Simulation summary

Crystal  Space group  Case  Method  Remark  Result
BaTaO3  Pm-3m  at the lattice parameters of BaPaO3  AM05  -  density of states N(E) averaged over approximately E_F ± 0.2 eV 0.338 states/eV per atom
CdCl2 (cadmium(II) chloride)  -  2D sheet, +2% in-plane biaxial strain  PW91  -  E_vac − E_VBM 8.1 eV
β-TaNO  P21/c  under uniaxial strain of +1.5% in the [100] direction, other dimensions fixed  DFT (PBE)  -  electron effective mass 0.92 m₀
SnSiO4  C2  -  mBJ  -  hole effective mass (harmonic mean over directions) 2.857 m₀
InTe  R3m  -  DFT-LDA  -  C33 44.49 GPa; C44 14.37 GPa
Cd2ZnTe3  Imm2  (010)-plane biaxial strain: -2%  PW91  -  electron effective mass 0.07 m₀
ordered SnS0.25Se0.75  P4/mmm  -  DFT (PBE)  without LO-TO splitting  maximum zone-center phonon frequency (no LO-TO splitting) 160 cm-1
TiTa4NbC6  Cm  -1.5% uniaxial strain along [010]  DFT (PBE)  -  density of states N(E) averaged over approximately E_F ± 0.4 eV 0.318 states/eV per atom; energy difference ΔE with respect to the unstrained lattice 4.076 meV atom⁻¹; uniaxial normal stress (compression negative) -7.609 GPa